According to r2SCAN molecular dynamics, the recoil ejection of OSiF2(OH) from the surface of HF-modified (5.5 nm⁻²) reconstructed a-SiO$_2$ surface with free OH (one run with OSiF$_2$(OH) recoiling as a unit at an initial 14.4 eV along the outward normal, bound to the surface by 1 O–Si bond, its O starting 2.54 Å below the uppermost atom, 1.45 nm² supercell at 0 K) (remark: a learned potential made the glass) has a magnetic moment summed over the atomic spheres of the OSiF$_2$(OH) at 10.3 fs of 0.00 Bohr magnetons, a magnetic moment summed over the atomic spheres of the OSiF$_2$(OH) at 20.8 fs of 0.00 Bohr magnetons, a magnetic moment summed over the atomic spheres of the OSiF$_2$(OH) at 34.3 fs of 0.00 Bohr magnetons, a magnetic moment summed over the atomic spheres of the OSiF$_2$(OH) at 49.3 fs of 0.00 Bohr magnetons, a magnetic moment summed over the atomic spheres of the OSiF$_2$(OH) at 71.8 fs of 0.42 Bohr magnetons and a magnetic moment summed over the atomic spheres of the OSiF$_2$(OH) at 101.8 fs of 0.79 Bohr magnetons.